- amorphous InGaZnO4 (a-InGaZnO4), O vacancy (charge +1; the missing O was bonded to 1 In, 2 Ga and 1 Zn; nearest metals Ga at 2.0 Å, In at 2.4 Å, Ga at 2.5 Å, Ga at 2.8 Å and Zn at 2.9 Å): DFT-r2SCAN (remark: not checked against measurements; a learned potential made the glass; it may ionize in a larger cell; this form is never the stable one in HSE06) RMS field spread σB of the whole In, Ga and H EPR hyperfine pattern about its center of gravity 95.4 mT, standard deviation of the complete electron paramagnetic resonance line shape from hyperfine coupling to all indium, gallium and hydrogen nuclei but the single largest contributor 29.6 mT, normalized participation ratio of the spin density (~170-atom cell) 0.039